| compound | space group | method | result |
|---|---|---|---|
| SnCSi | #8 | PET-OMat-S (machine-learned potential) | polycrystalline shear modulus in the Voigt-Reuss-Hill approximation 55.27 GPa; modulus of elasticity (Hill average) 140.4 GPa |
| NbAs (niobium arsenide) | #109 | GGA-PBEsol | polycrystalline shear modulus in the Voigt-Reuss-Hill approximation 95.37 GPa; modulus of elasticity (Hill average) 242.6 GPa; stiffness matrix element C11 290.8 GPa; stiffness matrix element C12 154.8 GPa; stiffness matrix element C13 122.1 GPa; stiffness matrix element C33 235.3 GPa |